Simulation summary

An O atom (bonded to 1 In and 2 Ga; 2.84 Å from the defect) at interstitial H (charge -1; as H on metal; nearest metals Ga at 1.5 Å, Ga at 2.6 Å, Ga at 2.7 Å, In at 2.8 Å and Ga at 3.1 Å) in amorphous In-Ga oxide (In:Ga = 1:5) was studied in HSE06 on r2SCAN geometries (remark: such values missed their lab check; a learned potential made the glass; usually not the lowest form at this charge; includes a lasting rearrangement of the glass), where its ¹⁷O quadrupolar coupling constant C_Q equals -5.65 MHz.

Within HSE06 on r2SCAN geometries, an O atom (bonded to 1 Ga and 3 Zn; 3.83 Å from the defect) at interstitial H (charge -1; as a hydroxyl; nearest metals Ga at 2.4 Å, Zn at 2.4 Å, Zn at 2.8 Å, Zn at 3.0 Å and Zn at 3.1 Å) in amorphous Ga-Zn oxide (Ga:Zn = 1:5) (remark: such values missed their lab check; a learned potential made the glass; metals trap two of the electrons, and in HSE06 such forms are almost never as stable as charge +1; includes a lasting rearrangement of the glass; the sign means little, as η is near 1) is found to have a ¹⁷O quadrupolar coupling constant C_Q of 3.58 MHz.